Simulation summary

Q: What does r2SCAN meta-GGA give for Se$_\text{Si}$-O$_\text{i}$ in Si (charge 0, Cs symmetry, local vibrational mode: the 2nd highest of 2, mostly of atoms other than the defect's O)?
A: The harmonic wavenumber ν̃ is 636 1/cm, the harmonic mode frequency ω (64-site supercell, Brillouin zone sampled at one point) is 644 1/cm and the ω$_{harm}$ (¹⁶O→¹⁸O at defect O) is 633 1/cm.

Q: What does r2SCAN+rVV10 give for Mg-doped wurtzite ZnO with Mg on 50% of cation sites, filling adjacent (0001) planes one after another (stress-free, Zn24Mg24O48 cell, lowest unconstrained path found for polarization reversal in 48 formula units) (remark: not checked against measurements; its saddle is one of uniform reversal)?
A: The polarization switching barrier is 33.0 meV per formula unit.